Calculations on oxygen vacancy with incorporated hydrogen near the interface between amorphous Al2O3 and the amorphous SiO2 beneath it (2.1 Å from interface 1 on the amorphous Al2O3 side) with HSE06 hybrid DFT (remark: one site in one model; the defect moves or rebonds away from this site; includes a wider rearrangement of the stack; this method missed its lab check) yield an ε(+1/-1) − E_VBM, a-Al2O3 of 4.27 eV.
With HSE06 hybrid DFT, we obtain for an As vacancy near the interface of Al2O3 on As-terminated In0.5Ga0.5As(001) (6.8 Å into the In0.5Ga0.5As from interface 1, the upper As-terminated (001) face of In0.5Ga0.5As against Al2O3, at a site bonded to 2 Ga + 2 In) (remark: one site in one model; one charge is only metastable; this method missed its lab check) an ε(0/-1) − E_VBM, a-Al2O3 of 4.74 eV and an EC − Et (0/-1, a-Al2O3) of 0.70 eV.
With HSE06 hybrid DFT, we obtain for interstitial In atom in the vicinity of the a-Al2O3/a-InGaZn4O7 interface (4.6 Å into the amorphous Al2O3 from interface 1, bonded to 5 O at charge +3, bonded to 1 Al + 3 O at charge +1) (remark: one site in one model; one charge is only metastable; includes a wider rearrangement of the stack; not converged with the cell's size; this method missed its lab check) an ε(+3/+1) − E_VBM, a-Al2O3 of 2.97 eV and an EC − Et (+3/+1, a-Al2O3) of 2.47 eV.
Calculations on the oxygen vacancy near the interface between amorphous Al2O3 and ZnO(11-20) (in ZnO, 5.5 Å from interface 1, bonded to 4 Zn atoms) with HSE06 hybrid DFT (remark: one site in one model; a metastable level; this method missed its lab check) yield an ε(+1/0) − E_VBM, a-Al2O3 of 1.14 eV and an EC − Et (+1/0, a-Al2O3) of 4.30 eV.
With HSE06 hybrid DFT, we obtain for an O vacancy near the interface of orthorhombic HfO2(100) on amorphous Al2O3 (4.6 Å into the orthorhombic HfO2 from interface 2, at a site bonded to 3 Hf) (remark: one site in one model; a metastable level; this method missed its lab check) an ε(-1/-2) − E_VBM, a-Al2O3 of 4.60 eV and an EC − Et (-1/-2, a-Al2O3) of 0.84 eV.